hcp elemental ruthenium (biaxially strained by +0.8% in the (0001) plane) was studied in HSE06, where its mean density of states in a window of roughly ±0.2 eV centred on EF equals 0.581 states/eV per atom, its mean Fermi velocity ⟨vF⟩ equals 9.173 10⁵ m/s, its energy relative to the unstrained structure equals 3.579 meV atom⁻¹ and its ⟨σ∥⟩ (tension positive) equals 5.558 GPa.
Within r2SCAN, Sc₄AgNi₂Zn (space group R-3m) is found to have a mean density of states in a window of roughly ±0.2 eV centred on EF of 0.692 states/eV per atom.
CoNi4Al5 (space group P3m1) was studied in PBEsol, where its mean density of states in a window of roughly ±0.2 eV centred on EF equals 0.694 states/eV per atom, its spin polarization ratio near the Fermi energy equals -22.09 % and its largest single-site spin moment (m_max) equals 1.072 μB.
Within LDA, MgY₂Pd₃ (space group P4/mmm) (remark: doubtful: the k-mesh, or the interpolation on it, may be too coarse) is found to have a mean density of states in a window of roughly ±0.2 eV centred on EF of 0.480 states/eV per atom.